Simulation summary

Formula, Space group, Method, net magnetization [μ_B/atom]
In2Pb2As, P-4m2, r2SCAN+rVV10, 0.00
Sr2HfS4, Pbam, r2SCAN+rVV10, 0.00
ZrSnN2, R-3m, HSE, 0.00
VMn5Al2Si10, P2, r²SCAN, 0.00
VClF2, C2/m, r2SCAN+U+rVV10, 0.00
MgPt2O4, I41/a, r²SCAN, 0.00
PbAs, P63/mmc, DFT-LDA, 0.00
SnBi8Se, Imm2, r2SCAN+rVV10, 0.00
Sr2CuTaO6, I4/m, r2SCAN+U, 0.00
MgAl4SiP6, I212121, r²SCAN, 0.00
Cs2K2Se, R-3m, r²SCAN, 0.00
AlB2-type ZrB2, P6/mmm, r²SCAN, 0.00
CaOs3B2, P6/mmm, r²SCAN, 0.00
Al2ZrTi2Si2O13, P312, r²SCAN, 0.00
Li2CuSb, F-43m, r²SCAN, 0.00
Pd2PtS3, P42/mmc, r²SCAN, 0.00
CdZn2O3, Imm2, r²SCAN, 0.00
Mn4Fe3Co8Al, Pm-3m, r²SCAN, 1.96
SiP, P2/m, r²SCAN, 0.00
Sr6Mg23Bi, Fm-3m, r²SCAN, 0.00
Te5S, C2, r2SCAN+rVV10, 0.00
BaOsIrB2, Fdd2, r²SCAN, 0.00
ScOBr, Pmmn, r2SCAN+rVV10, 0.00
K2LiVO4, P21/c, GGA-PBEsol, 0.00
YIrGe, Pnma, r²SCAN, 0.00
NaPb2Zn2V3O12, I41/acd, r2SCAN+U, 0.00
MoRu3B8, Pmm2, r²SCAN, 0.00
RbAu2In3, P-3m1, r²SCAN, 0.00
AgAl5, R-3m, revTPSS, 0.00
NaLiCu2H4, I-42m, HSE, 0.00
KBa3O2, Pmmn, r²SCAN, 0.00
Cr2Rh4Ga2Al5, R-3m, r²SCAN, 0.00